Computed values

| Compound | Symmetry | Case | Functional | Result |
|---|---|---|---|---|
| wurtzite BeO | P63mc | carriers: holes | PBEsol, with HSE06's band energies | hole mobility from full matrix elements, along the best axis 160 cm²/(V s); hole mobility in the basal plane, where the crystal is tetragonal, trigonal or hexagonal 57 cm²/(V s); hole mobility along c, where the crystal is tetragonal, trigonal or hexagonal 160 cm²/(V s); weighted hole mobility, the mobility times the density-of-states mass to the power 3/2 270 cm²/(V s); momentum relaxation time of holes 90 fs; acoustic phonons' share of the holes' resistance, to the nearest 5% 20 % |
| Au2 Cs1 Rb1 | Fm3̄m | carriers: holes | PBEsol, with HSE06's band energies | hole mobility from full matrix elements, along the best axis 200 cm²/(V s); weighted hole mobility, the mobility times the density-of-states mass to the power 3/2 13 cm²/(V s); momentum relaxation time of holes 20 fs; size of the Seebeck coefficient with 10¹⁸ holes per cm³, by that model 280 μV/K; acoustic phonons' share of the holes' resistance 0.0 %; holes' density-of-states mass on HSE06's bands 0.16 mₑ |
| NaSmSe2 | R-3m | - | PBEsol, with HSE06's band energies | hole mobility from full matrix elements, along the best axis 16 cm²/(V s); holes' density-of-states mass on HSE06's bands 2.12 mₑ; hole mobility along c, where the crystal is tetragonal, trigonal or hexagonal 16 cm²/(V s); size of the Seebeck coefficient with 10¹⁸ holes per cm³, by that model 590 μV/K; electron mobility along c, where the crystal is tetragonal, trigonal or hexagonal 42 cm²/(V s); weighted hole mobility, the mobility times the density-of-states mass to the power 3/2 46 cm²/(V s) |
| beta-MgH₂ | Pa3̄ | carriers: holes | PBEsol, with HSE06's band energies | hole mobility from full matrix elements, along the best axis 56 cm²/(V s); weighted hole mobility, the mobility times the density-of-states mass to the power 3/2 32 cm²/(V s); momentum relaxation time of holes 22 fs; size of the Seebeck coefficient with 10¹⁸ holes per cm³, by that model 390 μV/K; acoustic phonons' share of the holes' resistance, to the nearest 5% 5 %; holes' density-of-states mass on HSE06's bands 0.68 mₑ |
| zinc-blende ZnS | F-43m | carriers: holes | PBEsol, with HSE06's band energies | hole mobility from full matrix elements, along the best axis 48 cm²/(V s); weighted hole mobility, the mobility times the density-of-states mass to the power 3/2 85 cm²/(V s); momentum relaxation time of holes 24 fs; acoustic phonons' share of the holes' resistance, to the nearest 5% 10 %; holes' density-of-states mass on HSE06's bands 1.47 mₑ |
| AuCl | P42/ncm | carriers: holes | PBEsol, with HSE06's band energies | hole mobility from full matrix elements, along the best axis 47 cm²/(V s); hole mobility in the basal plane, where the crystal is tetragonal, trigonal or hexagonal 47 cm²/(V s); hole mobility along c, where the crystal is tetragonal, trigonal or hexagonal 5 cm²/(V s); weighted hole mobility, the mobility times the density-of-states mass to the power 3/2 120 cm²/(V s); momentum relaxation time of holes 16 fs; size of the Seebeck coefficient with 10¹⁸ holes per cm³, by that model 610 μV/K |
| YHSe | P-6m2 | carriers: holes | PBEsol, with HSE06's band energies | hole mobility from full matrix elements, along the best axis 480 cm²/(V s); hole mobility in the basal plane, where the crystal is tetragonal, trigonal or hexagonal 480 cm²/(V s); hole mobility along c, where the crystal is tetragonal, trigonal or hexagonal 140 cm²/(V s); weighted hole mobility, the mobility times the density-of-states mass to the power 3/2 60 cm²/(V s); momentum relaxation time of holes 51 fs; size of the Seebeck coefficient with 10¹⁸ holes per cm³, by that model 310 μV/K |
| zincblende BeSe | - | carriers: holes | PBEsol, with HSE06's band energies | hole mobility from full matrix elements, along the best axis 260 cm²/(V s); weighted hole mobility, the mobility times the density-of-states mass to the power 3/2 220 cm²/(V s); momentum relaxation time of holes 84 fs; acoustic phonons' share of the holes' resistance 25 %; holes' density-of-states mass on HSE06's bands 0.90 mₑ |
| 2H-WSeS | P6₃mc | carriers: holes | PBEsol, with HSE06's band energies | hole mobility from full matrix elements, along the best axis 540 cm²/(V s); hole mobility in the basal plane 540 cm²/(V s); hole mobility along c, where the crystal is tetragonal, trigonal or hexagonal 230 cm²/(V s); weighted hole mobility, the mobility times the density-of-states mass to the power 3/2 250 cm²/(V s); momentum relaxation time of holes 170 fs; size of the Seebeck coefficient with 10¹⁸ holes per cm³, by that model 410 μV/K |
| zincblende AlAs | - | carriers: holes | PBEsol, with HSE06's band energies | hole mobility from full matrix elements, along the best axis 210 cm²/(V s); weighted hole mobility, the mobility times the density-of-states mass to the power 3/2 180 cm²/(V s); momentum relaxation time of holes 67 fs; size of the Seebeck coefficient with 10¹⁸ holes per cm³, by that model 420 μV/K; acoustic phonons' share of the holes' resistance 25 %; holes' density-of-states mass on HSE06's bands 0.91 mₑ |
| Au2 S1 | Pbcm | carriers: holes | PBEsol, with HSE06's band energies | hole mobility from full matrix elements, along the best axis 730 cm²/(V s); weighted hole mobility, the mobility times the density-of-states mass to the power 3/2 140 cm²/(V s); momentum relaxation time of holes 110 fs; size of the Seebeck coefficient with 10¹⁸ holes per cm³, by that model 360 μV/K; acoustic phonons' share of the holes' resistance, to the nearest 5% 45 %; holes' density-of-states mass on HSE06's bands 0.45 mₑ |
| chalcopyrite LiAlTe₂ | - | carriers: holes | PBEsol, with HSE06's band energies | hole mobility from full matrix elements, along the best axis 140 cm²/(V s); hole mobility in the basal plane, where the crystal is tetragonal, trigonal or hexagonal 96 cm²/(V s); hole mobility along c, where the crystal is tetragonal, trigonal or hexagonal 140 cm²/(V s); weighted hole mobility, the mobility times the density-of-states mass to the power 3/2 48 cm²/(V s); momentum relaxation time of holes 41 fs; size of the Seebeck coefficient with 10¹⁸ holes per cm³, by that model 370 μV/K |
| LiRhSeS | P3m1 | carriers: holes | PBEsol, with HSE06's band energies | hole mobility from full matrix elements, along the best axis 85 cm²/(V s); hole mobility in the basal plane, where the crystal is tetragonal, trigonal or hexagonal 85 cm²/(V s); hole mobility along c, where the crystal is tetragonal, trigonal or hexagonal 67 cm²/(V s); weighted hole mobility, the mobility times the density-of-states mass to the power 3/2 300 cm²/(V s); momentum relaxation time of holes 32 fs; size of the Seebeck coefficient with 10¹⁸ holes per cm³, by that model 520 μV/K |
| zinc-blende BeS | F-43m | carriers: holes | PBEsol, with HSE06's band energies | hole mobility from full matrix elements, along the best axis 140 cm²/(V s); weighted hole mobility, the mobility times the density-of-states mass to the power 3/2 230 cm²/(V s); momentum relaxation time of holes 63 fs; acoustic phonons' share of the holes' resistance 25 %; holes' density-of-states mass on HSE06's bands 1.37 mₑ |
| H3 Li2 Na1 | P3̄m1 | carriers: holes | PBEsol, with HSE06's band energies | hole mobility from full matrix elements, along the best axis 17 cm²/(V s); hole mobility in the basal plane, where the crystal is tetragonal, trigonal or hexagonal 17 cm²/(V s); hole mobility along c, where the crystal is tetragonal, trigonal or hexagonal 17 cm²/(V s); weighted hole mobility, the mobility times the density-of-states mass to the power 3/2 460 cm²/(V s); momentum relaxation time of holes 9 fs; acoustic phonons' share of the holes' resistance, to the nearest 5% 20 % |